Calculated properties

1. IrAl3 (No. 62): DFT (PBEsol) formation energy per atom -0.65 eV per atom
2. B3PN2 (No. 63): r²SCAN+rVV10 formation energy per atom -0.71 eV per atom
3. CaLaPt4In2 (No. 187): DFT (PBEsol) formation energy per atom -0.80 eV per atom
4. BaSr3Pd2Ag6Ga8 (No. 42): r2SCAN meta-GGA formation energy per atom -0.40 eV per atom
5. SrAu3 (R-3m): PET-OMat-S (machine-learned potential) formation energy per atom -0.56 eV per atom
6. Ta2Te2Se (No. 12), 2D form, 1 layer: HSE06+D3(BJ) (remark: doubtful: it includes the strain energy of another functional's geometry) formation energy per atom -0.37 eV per atom
7. PtNiAl3 (P3m1): r2SCAN meta-GGA formation energy per atom -0.86 eV per atom
8. Zr3Ti2Al3 (No. 5): DFT (PBEsol) formation energy per atom -0.31 eV per atom